Calculated properties

| Compound | Symmetry | System | Method | Remark | Result |
|---|---|---|---|---|---|
| bcc Ti | - | - | r²SCAN | - | density of states within about 0.2 eV of the Fermi level 2.221 states/eV per atom; mean Fermi velocity 3.029 10⁵ m/s; energy relative to the hcp structure 137.0 meV/atom |
| Hg | P6/mmm | +1.6% uniaxial strain along [0001], other dimensions held | r²SCAN | doubtful | density of states within about 0.2 eV of the Fermi level 0.152 states/eV per atom |